First-principles data

[DFT (PBEsol)] Cu₂BiSbS₂Cl₄ (space group #38): threshold energy for strong absorption (10 per micrometer) = 1.525 eV, reflectance at 589 nm = 32.64 %, refractive index n (λ = 589 nm) = 3.390, 589 nm extinction coefficient = 0.927, refractive index n (λ = 193 nm) = 1.491, 193 nm extinction coefficient = 1.778
[DFT (PBEsol)] AgGaS2 (space group R3m), on the lattice of AgAlS2: threshold energy for strong absorption (10 per micrometer) = 2.274 eV, reflectance at 589 nm = 33.13 %, refractive index n (λ = 589 nm) = 3.676, 589 nm extinction coefficient = 0.349, refractive index n (λ = 193 nm) = 2.343, 193 nm extinction coefficient = 2.278 [experiment: unstrained AgGaS2 (chalcopyrite, I-42d): refractive index 2.4 (mid-infrared)]
[hybrid DFT (HSE06)] double perovskite tricalcium tungstate, +1.2% [100] uniaxial strain: threshold energy for strong absorption (10 per micrometer) = 5.027 eV, reflectance at 589 nm = 11.97 %, refractive index n (λ = 589 nm) = 2.058, 589 nm extinction coefficient = 0.000, refractive index n (λ = 193 nm) = 1.800, 193 nm extinction coefficient = 1.562
[r²SCAN+rVV10] Cs₄Au₂PBi (space group #38): threshold energy for strong absorption (10 per micrometer) = 1.723 eV, reflectance at 589 nm = 32.37 %, refractive index n (λ = 589 nm) = 3.427, 589 nm extinction coefficient = 0.819, refractive index n (λ = 193 nm) = 1.159, 193 nm extinction coefficient = 1.096